Computed values

DFT-PBE predicts that ordered Mg0.25Zn0.75O (space group Amm2) (-1% uniaxial strain parallel to [010]) has a cell parameter a of 3.308 Å, a unit-cell parameter b of 7.849 Å, a unit-cell edge length c of 7.916 Å, a crystal density of 4.596 g cm⁻³, a mean nearest-neighbour distance of 1.969 Å and a minimum distance from Zn to its nearest neighbors of 1.967 Å.
PET-OMAD-S (machine-learned potential) gives Be5S4Se (space group I-4m2) an enthalpy of formation of -1.05 eV per atom.
DFT-PBEsol gives MnRuAs (space group P-62m) (+1.5% (0001) biaxial strain) a total magnetic moment per atom of 1.33 μB/atom. Measurements on unstrained MnRuAs (Fe2P type, P-62m) find a saturation moment per atom of 1.3 μB.
DFT-r2SCAN predicts that rock salt RbCl has a CBM effective mass of 0.42 m_0. Experimentally, RbCl (Fm-3m) has an electron mass of 1.04 m_e (rock salt, polaron mass).
PBE+U gives LiSnVO4 (space group Imma) a total magnetic moment per atom of 0.00 μB/atom.
DFT-PBEsol gives ordered Sn1.5Ge0.5SiN4 (space group Pm) a cell parameter a of 8.170 Å, a unit-cell parameter b of 3.173 Å, a unit-cell edge length c of 8.273 Å, a crystal density of 5.233 g cm⁻³, a mean nearest-neighbour distance of 1.834 Å and a conventional unit cell angle β of 118.0 deg.
DFT-PBEsol gives ordered PtNiGe0.5Si1.5 (space group Pm) ((001) plane strained biaxially by +1.6%, remaining dimensions unchanged) a mean nearest-neighbour distance of 2.351 Å, a minimum distance from Pt to its nearest neighbors of 2.426 Å and a distance from Pt to its farthest first-shell neighbor of 2.954 Å.
DFT-PBEsol predicts that Na12In2CuAgO8 (space group Amm2) has an electronic density of states near the Fermi level (within about 0.4 eV) of 0.147 states/eV per atom.
DFT-PBE predicts that In2PSb (space group P3m1) (at 3 GPa) has an atomic volume of 29.7 Å3/atom.
SevenNet-0+D3(BJ) (machine-learned potential) predicts that CaSc2ZrO6 (space group P4/mmm) has an atomic volume of 12.5 Å3/atom.
PW91 gives ZnSe ((111) plane strained biaxially by +3%, remaining dimensions unchanged) a theoretical energy gap of 0.80 eV. In experiments on unstrained ZnSe (zincblende, F-43m), the band gap is 2.67 eV.
PET-MAD-S 1.6 (machine-learned potential) gives ordered HfTa0.5Nb0.5C2 (space group Imma) (ordered Imma structure with 62% unlike-atom pairs) a Hill-averaged shear modulus G_H of 167.5 GPa, a VRH-averaged elastic modulus E of 410.9 GPa, a highest phonon frequency at q = 0 for the cell used in the calculation of 710.8 cm^-1 and a ΔE relative to the P2/m configuration of 11.04 meV/atom.